Computed values

[HSE06 + SOC] OsSi2 in C2/m: undoped electrical conductivity normalised by relaxation time τ (third principal axis, 300 K) = 0.018 ×10¹⁸ per Ω m s, undoped electrical conductivity normalised by relaxation time τ (third principal axis, 600 K) = 0.50 ×10¹⁸ per Ω m s, undoped electrical conductivity normalised by relaxation time τ (third principal axis, 900 K) = 1.8 ×10¹⁸ per Ω m s
[r²SCAN + SOC] wurtzite gallium(III) phosphide: 900 K conductivity-to-relaxation-time ratio (undoped) = 0.00040 ×10¹⁸ per Ω m s
[r²SCAN + SOC] Ca2Zn2P3 in No. 12 (remark: The undoped crystal's own electrons and holes change the coefficient by 10 μV/K or more up to 10¹⁸ per cm³ at 600 K and up to 10¹⁹ at 900 K, and the second set's often at heavier doping and lower temperature too. Those values hang on the gap, and on giving electrons and holes the same relaxation time. r2SCAN usually makes a gap too narrow. HSE06 gives these bands a gap of 0.98 eV): undoped electrical conductivity normalised by relaxation time τ (third principal axis, 300 K) = 9.7e-06 ×10¹⁸ per Ω m s, undoped electrical conductivity normalised by relaxation time τ (third principal axis, 600 K) = 0.0065 ×10¹⁸ per Ω m s, undoped electrical conductivity normalised by relaxation time τ (third principal axis, 900 K) = 0.063 ×10¹⁸ per Ω m s
[HSE06 + SOC] Sb2AsS2 in No. 12: undoped electrical conductivity normalised by relaxation time τ (third principal axis, 300 K) = 5.9e-06 ×10¹⁸ per Ω m s, undoped electrical conductivity normalised by relaxation time τ (third principal axis, 600 K) = 0.0052 ×10¹⁸ per Ω m s, undoped electrical conductivity normalised by relaxation time τ (third principal axis, 900 K) = 0.068 ×10¹⁸ per Ω m s